DFT results

Within r2SCAN+rVV10, a surface Si atom (bonded to 3 O, and to F of the adsorbate; 1.5 Å below the adsorbate-free surface's top heavy atom) beside reacted SiF4 (split into F3Si (on O) and F (on Si)) on dehydrated amorphous SiO2 surface exposing strained silicon atoms and bearing 1.4 free OH groups per square nanometer (adsorbed at an areal density of 0.69/nm²) (remark: one small patch, and a learned potential made the glass; the surface is metastable, as it has a lower form; other products may be lower) is found to have a shortest bond length Si-O of 1.61 Å, a longest bond length Si-O of 1.63 Å and a bond length Si-F (to the adsorbate) of 1.57 Å.